First-principles data

r2SCAN+rVV10 predicts that Er-doped antipolar orthorhombic Pbca ZrO₂ with 6.25% Er on the cation sites and 1.56% charge-compensating O vacancies on the O sites (epitaxially strained to the (001) plane of the polar phase at 0% biaxial strain, in its own lowest-energy orientation, single Zr₃₀Er₂O₆₃ SQS) has an effective coordination number around Er of 6.4, an average bond length of Er of 2.247 Å, an effective coordination number around Zr of 6.7, an average bond length of Zr of 2.146 Å, an effective coordination number around O of 3.4 and an average bond length of O of 2.148 Å.